With rVV10, we obtain for an isolated sheet of TiSnSe2Te2 (No. 10) (2 layers) a theoretical energy gap of 0.00 eV. Calculations on V_Na⁰ (6-fold site) in CsNa2Bi (No. 164) (32-atom cell) with DFT-r2SCAN yield an average displacement of first-nearest-neighbor atoms away from the defect site of -0.225 Å and a largest host-atom relaxation distance of 0.570 Å. With rMS-RPBEl, we obtain for the barium chromate (100) surface (No. 62) (9.0 Å film) (remark: doubtful: it includes the strain energy of another functional's geometry) a γ_surf of 0.30 J m-2. Calculations on the Ac4CoCl5 (100) surface (No. 71) (6.0 Å film) with DFT-r2SCAN yield a work function φ of 2.51 eV. Calculations on V_C⁰ in dimolybdenum carbide (No. 58) (24-atom cell) with DFT-PBEsol (remark: doubtful: the average over energy may be far from the value at the Fermi level itself, and can even change the other way) yield a density of states within about 0.4 eV of the Fermi energy of 0.586 states/eV per atom. Calculations on a neutral S-on-Se antisite (site 1 of 9) in Ta4MoSSe9 (R3m) (45-atom cell) with HSE06+D3(BJ) yield a density of states within about 0.4 eV of the Fermi energy of 0.443 states/eV per atom. Calculations on a neutral C interstitial in MgCu6Al (P-6m2) (24-atom cell, from the pure elements) with DFT-HSE06 (remark: doubtful: it includes the strain energy of another functional's geometry) yield a defect formation energy of 2.82 eV. Experimentally, undoped GaN (P63mc) has a band gap of 3.44 eV (direct). Calculations on Pt_Ga in alpha-gallium nitride (1 in 18) with DD-RSH-CAM yield a theoretical widest band gap in the vicinity of the Fermi level of 2.664 eV, a theoretical E_LUMO − E_HOMO of 2.664 eV, a cell spin magnetic moment of 3 μB and a highest spin magnetic moment among all atomic sites of 1.324 μB.